Calculated properties

r2SCAN gives N on O's site near the interface of monoclinic HfO2(001) on amorphous SiO2 (0.5 Å into the monoclinic HfO2 from interface 2, at a site bonded to 2 Hf + 1 Si) (remark: one site in one model; a metastable level in HSE06; involves a charge at which the stack's own anions bond to each other; the same calculation in HSE06 missed its lab check) a transition level above valence band of monoclinic HfO2 (+2/0) of 0.20 eV.